Simulation summary

rhombohedral MgHfN2 (space group R-3m), temperature: 300, carriers: holes, doping: 19 by r2SCAN's bands with HSE06's correction to the gap (with spin-orbit coupling) -> theoretical band gap with SOC 2.11 eV
pyrochlore gadolinium titanate (331) by r2SCAN -> surface energy γ 1.17 J/m^2
hexagonal Zr5Ge3 (space group P63/mcm) by r2SCAN -> bulk elastic modulus 129 GPa
rhombohedral Rh7As5Se11 (space group R3) by r2SCAN -> average volume per atom 18.6 Å3/atom
Hf4Ni4Ga2SbAs (space group C2) by r2SCAN with the gap of HSE06, with independent particles -> 365 nm k value of the film 2.51, index of refraction of the film at 365 nm 4.01
cubic Lu5Zr3Co16 (space group P-43m) by r2SCAN -> largest local moment 1.38 μ_B, magnetization 0.52 T, magnitude of the spin polarisation P at the Fermi energy 42 %, energy change from FM to the most stable non-FM ordering 44 meV per magnetic atom
orthorhombic W5O12F2 (space group Cmmm) by r2SCAN (remark: the magnetic order is undecided) -> largest local moment 0.49 μ_B, magnetization 0.09 T, magnitude of the spin polarisation P at the Fermi energy 20 %, energy change from FM to the most stable non-FM ordering 1.1 meV per magnetic atom
rhombohedral NiRhO3 (space group R-3) by r2SCAN -> average volume per atom 10.1 Å3/atom
orthorhombic platinum digermanide (PtGe2) (space group Pnnm) by r2SCAN -> volumetric mass density 10.63 g/cm3, energy above the convex hull of competing phases 16 meV atom⁻¹, E_coh per atom 4.79 eV atom⁻¹, electronic density of states at the Fermi level N(EF) 0.34 per eV per atom
Mg6NbO8 (space group Cmmm) by an independent-particle absorption spectrum (r2SCAN, shifted to G0W0's gap) -> theoretical absorption onset relative to the band gap 2.47 eV, birefringence value (Δn) at λ = 589 nm 0.275, refractive index at 589 nm 1.90
HgCd3 (space group Pm-3m), (211) surface by r2SCAN -> surface energy γ 0.39 J/m^2
monoclinic BaSr3Si2O8 (space group P21) by HSE06 -> theoretical minimum direct band gap 6.44 eV